{"compound": "BaMg2PdZn", "space_group": "P4/mmm, #123", "method": "DFT-r2SCAN", "intraband plasma frequency [eV]": 3.59, "rms electron group velocity at E_F [×10⁵ m/s]": 4.86, "ρλ [×10⁻¹⁶ Ω m²]": 20.2, "lowest free-carrier plasma energy [eV]": 3.46, "ħω_p (max) [eV]": 3.84, "ρ_0λ along the best axis [×10⁻¹⁶ Ω m²]": 18.8}
{"compound": "Ba5Pt", "space_group": "Pmma, #51", "method": "DFT-r2SCAN", "intraband plasma frequency [eV]": 1.66, "rms electron group velocity at E_F [×10⁵ m/s]": 2.50, "ρλ [×10⁻¹⁶ Ω m²]": 48.8, "lowest free-carrier plasma energy [eV]": 1.06, "ħω_p (max) [eV]": 2.12, "ρ_0λ along the best axis [×10⁻¹⁶ Ω m²]": 31.8}